| Compound | Symmetry | Theory | Remark | Result |
|---|---|---|---|---|
| Zn₂Ni₃Ta | P4/mmm | r2SCAN | - | single-crystal elastic constant C11 253 GPa; single-crystal elastic constant C12 148 GPa; single-crystal elastic constant C13 166 GPa; single-crystal elastic constant C33 212 GPa; single-crystal elastic constant C44 126 GPa; single-crystal elastic constant C66 75.5 GPa |
| Ca3C3Cl2 | Cmcm | HSE06 | - | calculated minimum direct band gap 2.08 eV; bandgap calculated with spin–orbit coupling (SOC) 2.00 eV |
| cubic TiRb₂F₆ | - | r2SCAN shifted to the HSE06 gap | - | E_onset (direct absorption, α = 10/μm) 7.63 eV; direct optical absorption coefficient α at λ = 589 nm 0.00 per μm; ideal solar cell efficiency η (thickness L = 0.5 μm, direct absorption) 0.0 % |
| antiperovskite SnSr₃O | - | r2SCAN+rVV10 | - | average volume of strontium atoms by Bader partitioning 20.3 Å3; average volume of tin atoms by Bader partitioning 56.9 Å3; average volume of oxygen atoms by Bader partitioning 16.7 Å3 |
| PtSrSbO₆ | P312 | r2SCAN | - | calculated band gap 0.00 eV |
| InRbPo₂ | I4/mcm | r2SCAN+rVV10 | - | 6p orbital population per Po atom (occupied states) 4.5; centroid of the occupied Po 6p PDOS (E_VBM = 0) -1.43 eV |
| Sr6Ag3N | P21/c | r2SCAN | - | principal EFG component V_zz at the N site 0.78 ×10²¹ V/m²; quadrupole asymmetry parameter for nitrogen 0.68; absolute value of eQV_zz/h at the nitrogen nucleus 0.386 MHz; highest pure quadrupole resonance frequency of nitrogen 0.355 MHz |
| NpCeK₂N₄ | P2/m | r2SCAN shifted to the HSE06 gap | - | calculated absorption edge offset above E_g 0.25 eV; E_onset (direct absorption, α = 10/μm) 3.08 eV; direct optical absorption coefficient α at λ = 589 nm 0.00 per μm; ideal solar cell efficiency η (thickness L = 0.5 μm, direct absorption) 11.0 % |
| Ga₂Ag | I4/mcm | r2SCAN | - | 4d orbital population per Ag atom (occupied states) 9.7; Ag 4d-band center vs. E_F (occupied states) -5.74 eV; 4s orbital population per Ga atom (occupied states) 1.3; Ga 4s-band center vs. E_F (occupied states) -5.70 eV; 4p orbital population per Ga atom (occupied states) 2.0; Ga 4p-band center vs. E_F (occupied states) -3.72 eV |
| Co₂Hf₅Te₂ | Cmcm | r2SCAN | - | magnetization M 0.00 μB/atom |
| Fe₂As | P4/nmm | r2SCAN | - | magnetization M 0.00 μB/atom |
| NpIBr6 | C2/m | HSE06 | - | calculated minimum direct band gap 1.68 eV |
| natisite-type TiLi₂SiO₅ | - | r2SCAN | - | single-crystal elastic constant C11 266 GPa; single-crystal elastic constant C12 70.0 GPa; single-crystal elastic constant C13 78.9 GPa; single-crystal elastic constant C33 117 GPa; single-crystal elastic constant C44 73.1 GPa; single-crystal elastic constant C66 77.2 GPa |
| Sc₆Ge₂P₃Se | C2/m | r2SCAN | - | 3d orbital population per Sc atom (occupied states) 1.8; Sc 3d-band center vs. E_F (occupied states) -2.34 eV; 4s orbital population per Ge atom (occupied states) 1.5; Ge 4s-band center vs. E_F (occupied states) -7.99 eV; 4p orbital population per Ge atom (occupied states) 3.2; Ge 4p-band center vs. E_F (occupied states) -1.52 eV |
| V₃Ca₅O₁₃ | P6₃/m | r2SCAN | - | V/N 13.8 Å3/atom |
| PdNi₃Sr₂As₄ | P4̄m2 | r2SCAN | - | 4p orbital population per As atom (occupied states) 4.0; As 4p-band center vs. E_F (occupied states) -3.66 eV |
| Sn₂Cd₂SbAs₃ | C2 | r2SCAN+rVV10 | - | bulk modulus K 54 GPa |
| Ni₉MnSc₂ | P4/mmm | r2SCAN | metallic, and in good metals electrons carry most of the heat | B/G 1.96; longitudinal sound velocity v_L 6.02 km s⁻¹; S-wave velocity V_S 3.31 km s⁻¹; v_m 3.69 km s⁻¹; Debye temperature T_D 480 K; minimum phonon thermal conductivity 1.3 W/mK |
| Na3CrH7 | Cm | r2SCAN | - | electron effective mass for density of states calculations 2.8 m_0; N_c at 300 K 1.2e+20 cm^-3; splitting between the lowest CB and the next like-spin CB 0.37 eV; effective mass of a hole (m*_h) 27 m_0; density of states effective mass of holes 20 m_0; 300 K effective density of valence-band states N_V 2.2e+21 cm^-3 |
| AlCu₂Pt₆ | P4₂/mnm | r2SCAN | - | N(E_F) 0.50 per eV per atom |
| Y6GaSe4 | Cmcm | r2SCAN+rVV10 | - | Y 4d PDOS at E_F (states/eV/Y atom) 0.78; Ga 4s PDOS at E_F (states/eV/Ga atom) 0.017; Ga 4p PDOS at E_F (states/eV/Ga atom) 0.25; Se 4p PDOS at E_F (states/eV/Se atom) 0.065 |
| AgMg₃Sr₄ | P4/mmm | r2SCAN | - | interband ε_2 at 3 eV 5.2; interband ε_2 at 5 eV 1.9 |
| Rh₂Ru₃La₈ | C2/m | r2SCAN | - | average La Bader charge 1.08 e; average Ru Bader charge -1.71 e; average Rh Bader charge -1.73 e |
| AlAgGe₂O₆ | C2/c | r2SCAN | - | single-crystal elastic constant C44 14.3 GPa; single-crystal elastic constant C55 32.5 GPa; single-crystal elastic constant C66 37.2 GPa; single-crystal elastic constant C15 12.1 GPa; single-crystal elastic constant C25 9.9 GPa; single-crystal elastic constant C35 20.9 GPa |
| InBaRb₂Sb₂ | Pmc2₁ | r2SCAN+rVV10 | - | average Rb Bader charge 0.70 e; average Ba Bader charge 1.28 e; average In Bader charge 0.03 e; average Sb Bader charge -1.36 e |
| Ca2Rh5Ge4 | Fmmm | r2SCAN | - | bandwidth of hyperbolic dispersion 0.00 eV; mean ε2 over 800–2500 nm (interband only, no Drude term) 31 |
| UBa₂K₃Te₆ | C2/m | r2SCAN+rVV10 shifted to the HSE06 gap | - | calculated absorption edge offset above E_g 0.07 eV; E_onset (direct absorption, α = 10/μm) 1.76 eV; direct optical absorption coefficient α at λ = 589 nm 11 per μm; ideal solar cell efficiency η (thickness L = 0.5 μm, direct absorption) 31.1 % |
| C₁₂H₁₄AgF₆N₆Sb | C2/c | r2SCAN+rVV10 | - | electron effective mass m_e* along the b direction 2.3 m_0; effective mass of electrons at an angle of 2° to the crystallographic a axis 26 m_0 |
| Zr8Rh3Ag | P4/mmm | r2SCAN | metallic, and in good metals electrons carry most of the heat | B/G 2.55; longitudinal sound velocity v_L 4.98 km s⁻¹; S-wave velocity V_S 2.53 km s⁻¹; v_m 2.83 km s⁻¹; Debye temperature T_D 312 K; minimum phonon thermal conductivity 0.76 W/mK |
| CsCl₅ | C2/m | r2SCAN+rVV10 | - | principal EFG component V_zz at the Cs site 2.31 ×10²¹ V/m²; quadrupole asymmetry parameter for cesium 0.61; absolute value of eQV_zz/h at the cesium nucleus 0.192 MHz; highest pure quadrupole resonance frequency of cesium 0.040 MHz |
| In₃Sr₇N₂ | Cmmm | r2SCAN | - | calculated band gap 0.00 eV |
| NiSrF₄ | Cmc2₁ | r2SCAN+U | - | shortest Ni–F distance 1.97 angstrom; shortest Sr–F distance 2.46 angstrom |